First-principles data

- KNa2YCl6 (R3, #146): GGA-PBEsol formation energy -2.11 eV/atom
- Ca2AgAuAs2 (Amm2): r²SCAN formation energy -0.93 eV/atom
- CoNi7 (Fm-3m, #225): GGA-PBEsol formation energy 0.01 eV/atom
- WNiGa (Cmmm, #65): r²SCAN formation energy 0.03 eV/atom